DFT results

compound; symmetry; theory; lowest optical phonon at the zone centre (negative if imaginary) [cm⁻¹]
WMn2InB4; Pmmm; DFT-PBEsol; 71.39
AlMgBr6; No. 225; MACE-MPA-0 (machine-learned potential); -52.27